First-principles data

Nb2Ru6B [Fm-3m, no. 225], (111) facet, t_film = 9.1 Å by DFT (r2SCAN) -> density of states within about 0.2 eV of the Fermi level 1.007 states/eV per atom
Y2Ni2Ga [Immm, no. 71] by DFT (PBEsol) -> density of states within about 0.2 eV of the Fermi level 0.713 states/eV per atom
Mg5TiIr6 [Immm, no. 71], (001) facet, t_film = 6.5 Å by hybrid DFT (HSE06) -> density of states within about 0.2 eV of the Fermi level 0.512 states/eV per atom
MoCr [Pm-3m, no. 221] by hybrid DFT (HSE06) -> density of states within about 0.2 eV of the Fermi level 0.289 states/eV per atom, mean Fermi velocity 7.198 10⁵ m/s
Ni2AgAl3 [P3m1] by hybrid DFT (HSE06) -> density of states within about 0.2 eV of the Fermi level 0.321 states/eV per atom
La2Pd6B [P-3m1, no. 164], (0001) facet, t_film = 10.6 Å by DFT (PBEsol) -> density of states within about 0.2 eV of the Fermi level 0.275 states/eV per atom
ScNb2Si2 [P4/mbm], (100) surface, 10.3 Å film by hybrid DFT (HSE06) -> density of states within about 0.2 eV of the Fermi level 0.532 states/eV per atom
ordered W0.5Mo0.5Ru3 [P-3m1, no. 164], (10-10) facet, t_film = 9.4 Å by r2SCAN+SOC -> density of states within about 0.2 eV of the Fermi level 0.874 states/eV per atom
K2NbCl6 [P-3m1, no. 164] by DFT (r2SCAN) -> density of states within about 0.2 eV of the Fermi level 1.085 states/eV per atom
Nb4W3Mo4 [C2/m, no. 12], (110) facet, t_film = 13.3 Å by DFT-LDA -> density of states within about 0.2 eV of the Fermi level 0.722 states/eV per atom
Zr2TiVC4 [R3m, no. 160], (11-20) facet, t_film = 7.9 Å by DFT (PBEsol) -> density of states within about 0.2 eV of the Fermi level 0.367 states/eV per atom
La3Rh2NiSn3 [P-62m] by vdW-DF3-opt2 -> density of states within about 0.2 eV of the Fermi level 0.596 states/eV per atom
Ru2NiCuAl4 [I4mm, no. 107], (100) facet, t_film = 10.0 Å by DFT (PBEsol) -> density of states within about 0.2 eV of the Fermi level 0.548 states/eV per atom
4Hb-TaS2 [P63/mmc], sheet, 2 layers by HSE06+D3(BJ) -> density of states within about 0.2 eV of the Fermi level 0.486 states/eV per atom
NdIrSi3 [I4mm, no. 107], (100) facet, t_film = 8.4 Å by DFT (PBEsol) -> density of states within about 0.2 eV of the Fermi level 1.221 states/eV per atom, spin polarisation near the Fermi level 63.19 %, largest spin moment on one atom 3.280 μB
Ta5Mo2 [I4/mmm, no. 139] by OFR2 -> density of states within about 0.2 eV of the Fermi level 1.028 states/eV per atom